DFT results

compound; space group; method; result
AuPSr; Pnma; r2SCAN+rVV10; formation energy -0.9 eV/atom
fluorite O2Th; -; r2SCAN, averaged at 300 K; mean hole mass 1.30 mₑ
BCsSe2; P-6; r2SCAN+rVV10; volume 39 Å³/atom
BrF2In; C2/m; r2SCAN, of the electrons alone; "birefringence 0.168; refractive index 1.665"